Simulation summary

r2SCAN meta-GGA run on Cs3AgAl4O8 (space group Pca21) finished: mean atomic volume = 16.4 Å³ per atom
r2SCAN+U+rVV10 run on VWO4 (space group Pc) finished: mean atomic volume = 10.8 Å³ per atom
r2SCAN+rVV10 run on BaGeO7Te2 (space group Ama2) finished: mean atomic volume = 14.2 Å³ per atom
r2SCAN+rVV10 run on Cu5Sc3Se7 (copper scandium selenide) (space group P3) finished: mean atomic volume = 19.5 Å³ per atom